Calculated properties

| formula | symmetry | system | method | WF [eV] |
|---|---|---|---|---|
| Ir3RhIn4 (100) | I4/mmm, tetragonal | 9.1 Å thick | PBEsol | 4.82 |